Calculated properties

We ran r2SCAN+rVV10 on the ligand transfer O* + SOCl2 → O-SOCl* + Cl*, which hands Cl to a top Ni atom (originally bonded to 5 O) on clean NiO(100) (1.38 nm² cell) (remark: the saddle covers only a later part of the step; the saddle may be that of another motion) and found that its interatomic Cl-Ni distance in the activated complex (bond made by the reaction) is 2.35 Å, its interatomic S-O distance in the activated complex (bond made by the reaction) is 1.56 Å, its sulfur-chlorine distance in the transition-state geometry, for the bond that breaks is 4.24 Å and its lower bound on the imaginary frequency of the first-order saddle point is 51 cm^-1.